Within GGA-PBEsol, a substitutional Br impurity at the S site (BrS) in a sheet of TaSSe (1 in 12) (remark: doubtful) is found to have an electron work function of 5.6 eV.
A (100) slab of chromium monosilicide [P4/nmm, #129] (10.5 Å film) was studied in r2SCAN+SOC (remark: doubtful), where its electron work function equals 4.7 eV. In the lab, CrSi (P213) shows a work function of 3.47 eV (298 K).
A nanosheet of MnTiS4 [P2/m, #10] (1 layer) was studied in HSE12s (remark: doubtful: this k-mesh is coarse for a metal), where its electron work function equals 6.0 eV.
A (11-20) slab of InZnF6 [R-3, #148] (13.2 Å film) was studied in r²SCAN, where its electron work function equals 10.3 eV.
The (110) surface of Sc2Ag3 [I4/mmm] (9.8 Å film) was studied in HSE, where its electron work function equals 4.0 eV.
A (110) slab of L21 GaNi2Hf (8.5 Å film) was studied in r²SCAN, where its electron work function equals 4.1 eV.
The (010) surface of LaRuSi2 [P21/m] (6.1 Å film) was studied in HSE, where its electron work function equals 3.8 eV.
A (110) slab of B2 zirconium cobalt [Pm-3m, #221] (13.3 Å film) was studied in GGA-PBEsol (remark: not the ground state), where its electron work function equals 3.8 eV.
Within r²SCAN, a film with its surfaces parallel to the (001) planes of CrCaO3 (about 8 Å thick) (remark: not the ground state) is found to have an electron work function of 5.2 eV.
A film with its surfaces parallel to the (100) planes of CuBaGe3 (about 9 Å thick (on the ordered crystal's own axes), with Ag for the outermost Cu) was studied in GGA-PBEsol, where its electron work function equals 3.6 eV.
Within HISS, the (11-20) surface of IrCo2NiGa4 [R-3m] (4.1 Å film) is found to have an electron work function of 5.0 eV.
A (010) slab of ordered Hf0.5Zr0.375Ti0.125 [Pmn21, #31] (12.6 Å film) was studied in HSE, where its electron work function equals 3.1 eV.
Within HSE, a (100) slab of NiFeTi4 [Cmmm, #65] (8.4 Å film) is found to have an electron work function of 4.0 eV.
Within EV93, a nanosheet of Sn3TaS6Se2 (remark: doubtful) is found to have an electron work function of 4.9 eV.
Within r²SCAN, a (110) slab of Ru5TaTi4 [P4/mmm, #123] (8.7 Å film) is found to have an electron work function of 4.6 eV.
Within r²SCAN, a film with its surfaces parallel to the (110) planes of ZnPd2Ta (about 8 Å thick, with Co for the outermost Pd) (remark: doubtful) is found to have an electron work function of 4.5 eV.